First-principles data

trigonal C1 K2 Pb2 S1 (P3m1, #156) was studied in SevenNet-l3i5 (machine-learned potential), where its C44 equals 6.53 GPa. Within r2SCAN, Fe3Au (Pm-3m) is found to have a V/N of 13.7 Å3/atom. Within LDA, trigonal S3 Se1 Ta1 W1 (P3m1, #156) is found to have an electronic DOS in a window of about ±0.2 eV centered on the Fermi energy of 0.400 states/eV per atom. orthorhombic O4 Sn3 Zn1 (Pmm2, #25) was studied in PBE+D3, where its V/N equals 17.9 Å3/atom. monoclinic Ge1 O1 Sb2 Si1 (Cc, #9) was studied in PET-OMat-S (machine-learned potential), where its V/N equals 25.6 Å3/atom. Within PBE, orthorhombic Co11 Ru1 (Pmm2, #25) (-3% biaxial strain in the (001) plane) (remark: doubtful) is found to have a strain energy per atom of 26.11 meV/atom. Within TPSS, a 2D sheet of S6 Sn2 Ti1 is found to have an electron affinity of 5.85 eV. Within PBE+U, Gd6Co6AsP16 (I-43m) is found to have a magnetization M of 1.46 Bohr magnetons per atom. Within r2SCAN+D3(BJ), trigonal Te (P3121) (-1.6% biaxial strain in the (0001) plane) is found to have a softest optical mode frequency at q = 0 (negative if unstable) of 88.68 cm-1. Within SevenNet-l3i5 (machine-learned potential), rhombohedral Co1 Ru1 Si4 (R-3m, #166) is found to have a V/N of 13.8 Å3/atom. hexagonal Hf1 S4 V1 (P-6m2, #187) (-0.8% biaxial strain in the (0001) plane) was studied in PBE+D3(BJ), where its lattice parameter a equals 3.314 Å, its cell length c equals 11.79 Å, its ρ equals 5.295 g cm⁻³, its mean NN distance equals 2.448 Å, its shortest bond length from V to its first coordination sphere equals 2.393 Å and its longest V–neighbour distance in the first coordination sphere equals 2.393 Å. Within PBEsol, rhombohedral Fe2 Hf1 O6 Sr1 (R32, #155) (remark: doubtful) is found to have a V/N of 10.6 Å3/atom. Within PBEsol, orthorhombic Al3 As2 P1 (Imm2, #44) is found to have a formation energy from the elements of -0.48 eV atom⁻¹. Within SevenNet-0 (machine-learned potential), rhombohedral In1 N5 Sc3 Y1 (R3m, #160) is found to have a polycrystalline shear modulus in the Voigt-Reuss-Hill approximation of 88.37 GPa, a Young's modulus E in the Hill approximation of 227.3 GPa, a C11 of 308.4 GPa, a C12 of 124.9 GPa, a C13 of 107.9 GPa and a C33 of 296.5 GPa. A 2D sheet of Nb1 Se1 Te1 was studied in PBEsol, where its mean NN distance equals 2.650 Å, its vertical distance between the top and bottom atoms equals 3.836 Å, its lattice parameter a equals 3.476 Å, its lattice parameter b equals 6.039 Å and its average Nb-site bond length (8 nearest neighbors) equals 2.881 Å. orthorhombic Fe5 Mn3 (Cmm2, #35) (+6.75% shear strain between [100] and [001]) was studied in MACE-MPA-0 (machine-learned potential), where its strain energy per atom equals 20.59 meV/atom and its τ_shear equals 8.836 GPa. Within PW91, Ti2CN (R-3m) (on the lattice of Zr2CN) is found to have an electronic DOS in a window of about ±0.2 eV centered on the Fermi energy of 0.459 states/eV per atom and a Fermi-surface average of v_F of 4.579 10⁵ m/s. tetragonal Al4 Cu3 Ni1 (P4/mmm, #123) was studied in vdW-DF-C09, where its calculated bandgap energy equals 0.00 eV. Pt3Zn3Sn2 (P-6m2) (+3% biaxial strain in the (0001) plane) was studied in PET-OMat-S (machine-learned potential), where its strain energy per atom equals 2.408 meV/atom and its average in-plane stress (tensile positive) equals 0.515 GPa. Within GFN1-xTB (tight binding), rhombohedral C5 Ti2 V2 W1 (R3m, #160) (remark: without LO-TO splitting) is found to have a highest Γ-point phonon frequency of 666 cm-1. In4AlAs5 (R3m) was studied in PET-OMAD-S+D3(BJ) (machine-learned potential), where its polycrystalline shear modulus in the Voigt-Reuss-Hill approximation equals 26.50 GPa, its Young's modulus E in the Hill approximation equals 69.54 GPa, its C11 equals 102.5 GPa, its C12 equals 43.33 GPa, its C13 equals 38.04 GPa and its C33 equals 111.5 GPa. Within LDA, tetragonal Al1 In1 N4 Sc2 (P-4m2, #115) is found to have a m_e* of 0.34 m₀. Within MACE-MPA-0 (machine-learned potential), cubic F6 Fe1 K2 Na1 (Fm-3m, #225) (on the lattice of Rb2NaFeF6) (remark: without LO-TO splitting) is found to have a highest Γ-point phonon frequency of 478 cm-1. TiW (Cmmm) (+1% biaxial strain in the (010) plane) was studied in vdW-DF-cx, where its electronic DOS in a window of about ±0.2 eV centered on the Fermi energy equals 1.452 states/eV per atom and its Fermi-surface average of v_F equals 3.923 10⁵ m/s.